Simulation summary

We ran r2SCAN+rVV10 on a rutile TiO<sub>2</sub> supercell (16 formula units) containing 1 oxygen vacancy and 1 Ba substituting for Ti (most stable configuration found, fully relaxed cell, P1 symmetry) (remark: not checked against measurements; the rutile cell is partly reconstructed; the rutile cell can't hold a distortion that may lower it) and found that its ECoN(Ba) is 9.9, its max. Ba displacement from ideal site is 1.61 angstrom and its max. O displacement from ideal site is 0.31 angstrom.
We ran r2SCAN+rVV10 on the antipolar Pbca phase of ZrO<sub>2</sub> with Ba substituted on 3.12% of the cation sites and 1.56% of the O sites vacant for charge compensation (-2% biaxial strain relative to the polar phase's (111) plane, lowest-energy orientation for this phase, one Zr<sub>31</sub>BaO<sub>63</sub> SQS cell) and found that its ECN of Ba is 7.1, its mean bond distance of Ba to its bonded neighbours is 2.611 angstrom, its ECN of Zr is 6.7, its mean bond distance of Zr to its bonded neighbours is 2.134 angstrom, its ECN of O is 3.3 and its mean bond distance of O to its bonded neighbours is 2.133 angstrom.
We ran r2SCAN+rVV10 on Ba-doped tetragonal (P42/nmc) Hf<sub>0.5</sub>Zr<sub>0.5</sub>O<sub>2</sub> with Ba on 6.25% of cation sites and compensating vacancies on 3.12% of O sites (stress-free, Hf<sub>15</sub>Zr<sub>15</sub>Ba<sub>2</sub>O<sub>62</sub> SQS supercell, one configuration) (remark: the tetragonal cell is distorted, and is tetragonal only on average) and found that its ECN of Ba is 7.3, its mean bond distance of Ba to its bonded neighbours is 2.601 angstrom, its ECN of Hf is 6.6, its mean bond distance of Hf to its bonded neighbours is 2.131 angstrom, its ECN of Zr is 6.7 and its mean bond distance of Zr to its bonded neighbours is 2.155 angstrom.
When polar orthorhombic Hf<sub>0.5</sub>Zr<sub>0.5</sub>O<sub>2</sub> (space group 29) with cation-site Ba at 6.25% and compensating O vacancies on 3.12% of the O sublattice ((001) film, +2% biaxial strain, one Hf<sub>15</sub>Zr<sub>15</sub>Ba<sub>2</sub>O<sub>62</sub> SQS) is calculated with r2SCAN+rVV10, the ECN of Ba is 6.9, the mean bond distance of Ba to its bonded neighbours is 2.629 angstrom, the ECN of Hf is 6.4, the mean bond distance of Hf to its bonded neighbours is 2.136 angstrom, the ECN of Zr is 6.2 and the mean bond distance of Zr to its bonded neighbours is 2.145 angstrom.
When perovskite-type BaTiO<sub>3</sub> in which calcium replaces 6 of the barium atoms in 8 formula units (one SQS realization, zero-stress geometry, s.g. P42mc) is calculated with r2SCAN+rVV10 (remark: not checked against measurements), the ECoN(Ba) is 11.0, the max. Ba displacement from ideal site is 0.03 angstrom, the average Ti–ligand bond length is 1.940 angstrom, the minimum Ti bond distance d<sub>min</sub> is 1.830 angstrom, the ECoN(Ti) is 5.5 and the max. Ti displacement from ideal site is 0.19 angstrom.
We ran r2SCAN+rVV10 on polar orthorhombic ZrO<sub>2</sub> (space group 29) with cation-site Ba at 6.25% and compensating O vacancies on 3.12% of the O sublattice ((111) film, -2% biaxial strain, one Zr<sub>30</sub>Ba<sub>2</sub>O<sub>62</sub> SQS) and found that its ECN of Ba is 6.8, its mean bond distance of Ba to its bonded neighbours is 2.596 angstrom, its ECN of Zr is 6.5, its mean bond distance of Zr to its bonded neighbours is 2.126 angstrom, its ECN of O is 3.2 and its mean bond distance of O to its bonded neighbours is 2.127 angstrom.